DFT results

Q: What does r2SCAN+rVV10 give for Ca2Bi2(PO4)3Cl [P1]?
A: The computed energy gap is 4.36 eV.